DFT results

crystal	symmetry	case	functional	remark	result
La4SbSe2S	Imma	neutral La vacancy (next to 2 S, 1 Sb and 3 Se), 32-atom cell	optPBE-vdW	-	average DOS within approximately ±0.4 eV of the Fermi level 0.520 states/eV per atom
Mo7Ni	Im-3m	neutral nickel vacancy defect, supercell size: 32 atoms	r²SCAN+SOC	doubtful: the average over energy may be far from the value at the Fermi level itself, and can even change the other way	average DOS within approximately ±0.4 eV of the Fermi level 0.819 states/eV per atom
Au8Ag3In2	Cmmm	Ge substituting for In, 1 in 4	r²SCAN	-	average DOS within approximately ±0.4 eV of the Fermi level 0.297 states/eV per atom
Zr3Co2Zn	P4/mmm	-	HISS	-	average DOS within approximately ±0.4 eV of the Fermi level 0.472 states/eV per atom
Hf4SiC2	P21/m	neutral hafnium vacancy defect (3-fold site), supercell size: 28 atoms	HSE	-	average DOS within approximately ±0.4 eV of the Fermi level 0.330 states/eV per atom
Y4Co2NiGa	Pmm2	-	r²SCAN	-	average DOS within approximately ±0.4 eV of the Fermi level 0.885 states/eV per atom; mixing enthalpy with respect to Pmm2 Y4Co3Ga and Pmm2 Y4Ni3Ga 42.58 meV/atom
Pt2GeSi2	P-1	-	HSEsol	-	average DOS within approximately ±0.4 eV of the Fermi level 0.252 states/eV per atom
Cs2RuCl5Br	I4mm	-	DFT-LDA	-	average DOS within approximately ±0.4 eV of the Fermi level 0.493 states/eV per atom; spin polarisation near the Fermi level -79.52 %; max. atomic spin moment ms 1.364 μB
Si8C5Ge3	Cm	-	GGA-PBEsol	doubtful: it relaxed to a cell whose proportions differ from the given one's by over 8%	average DOS within approximately ±0.4 eV of the Fermi level 0.150 states/eV per atom
Pd3NiGe4	Pm	As substituting for Ge (next to 2 Ge, 2 Ni and 4 Pd), 1 in 16	r²SCAN	-	average DOS within approximately ±0.4 eV of the Fermi level 0.306 states/eV per atom
Co2PtPdSi2	P4mm	-	optPBE-vdW	-	average DOS within approximately ±0.4 eV of the Fermi level 0.889 states/eV per atom
Cu2GeS3	Cm	Pd substituting for Ge, 1 in 5	r²SCAN	-	average DOS within approximately ±0.4 eV of the Fermi level 0.286 states/eV per atom